1. gaseous NiCl2(py), name: dichloro(pyridine)nickel: ωB97M-V//ωB97X-D3(BJ) Ni 3d share of the extra electron's orbital in the relaxed anion 91 %, Cl 3p share of the extra electron's orbital in the relaxed anion 8 %, root-mean-square radius of the extra electron's orbital in the relaxed anion 1.0 Å